r²SCAN+rVV10 predicts that Sc adatom on free-standing graphene with a hexavacancy (one six-membered ring missing) whose 6 rim atoms are replaced by O (at its adsorption site) has a Bader effective charge of Sc, positive for electron loss of 1.06 e and a nearest-neighbour Sc–O distance of 2.40 Å.

r2SCAN gives H in an interstitial position in C-type scandium oxide (defect charge of +1) a Sc Bader charge (one atom, 2.8 Å from the defect center) of 2.08 e, a Sc Bader charge (one atom, 2.9 Å from the defect center) of 2.07 e, a Sc Bader charge (one atom, 3.0 Å from the defect center) of 2.07 e, an O Bader charge (one atom, 3.2 Å from the defect center) of -1.38 e, an O Bader charge (one atom, 3.3 Å from the defect center) of -1.38 e and a ⟨q_Bader⟩ over 2 O atoms at 3.4 Å from the defect centre of -1.38 e.

r2SCAN predicts that Sc replacing Si at the coherent twin interface with (111) twin plane in silicon carbide [#216] (rotational twin, defect charge q = -1) has a Bader charge on Sc at the site closest to the fault plane of 1.74 e, a nearest-neighbour distance of Sc at the site closest to the fault plane of 2.105 Å, a Bader charge on Sc in the bulk-like region far from the fault of 1.73 e and a shortest interatomic distance to Sc at a site far from the fault of 2.102 Å.